DD-PBE0 on HSE06 geometries run on alpha-GaN, complex formed by P at the N position and interstitial N, charge 0, spin 1/2, about Cs symmetry, nucleus: Ga with 4 N at 1.93 to 1.96 Å, 5.07 Å from the atom with the most spin, mean of 2 alike finished: CQ(⁶⁹Ga) = -5.61 MHz, ∫(ρ↑ − ρ↓) dV over the atom's Voronoi cell = 0.004 electrons